First-principles data

Crystal  Case  Method  Remark  Vibrational frequency in the harmonic approximation [cm^-1]
α-cristobalite SiO2(101) with 4.9 single silanols per nm²  band of the Si-O stretch of OH bonded to Ru and Si (one mode per cell) at the reacting site after the step O-H* + Ru(EtCp)(dmpd) → O-Ru(dmpd)* + EtCpH (dmpd = 2,4-dimethylpentadienyl), 1.6 nm² cell  DFT-PBEsol  such values missed their lab check in r2SCAN+rVV10; the product may have lower forms  848